* AgF6GaSn (P3): rVV10 calculated energy band gap 3.40 eV
* InMgPt2 (I4/mmm), +1.5% (001) biaxial strain: SevenNet-l3i5 (machine-learned potential) lowest zone-centre optic mode frequency (negative when imaginary) 90.13 cm⁻¹